MACE-MPA-0 (machine-learned potential) run on CeRuPO (P4/nmm, No. 129), (100) surface, thickness t = 7.9 Å finished: surface energy γ = 1.4 J/m²
PBEsol run on Sc2Al3In3O12 (R3, No. 146) finished: effective mass of electrons = 0.34 m_e
HSE06@PBE run on MgHfN2 (I-42d, No. 122), (110) surface, thickness t = 3.4 Å finished: calculated bandgap energy = 2.4 eV
PBE run on SnSi5C6 (Pm, No. 6) finished: mh* (harmonic average over directions) = 0.553 m_e
vdW-DF-cx run on HfTi2N3 (P-3m1, No. 164) finished: density of states within about 0.4 eV of the Fermi energy = 0.365 states/eV per atom
r²SCAN run on kalsilite (KAlSiO4) (P6_3, No. 173), antimony substituting for silicon, 1 out of 6 (remark: doubtful) finished: energy of substitution = 6.9 eV
r²SCAN run on hexagonal PtSn, (10-10) surface, thickness t = 3.6 Å finished: mean nearest-neighbor separation = 2.653 angstrom, extent of the slab's atomic coordinates along the surface normal = 1.869 angstrom, shortest interatomic distance = 2.653 angstrom
PBEsol run on W3Re (R-3m, No. 166), (0001) surface, thickness t = 4.5 Å finished: density of states within about 0.2 eV of the Fermi energy = 1.216 states/eV per atom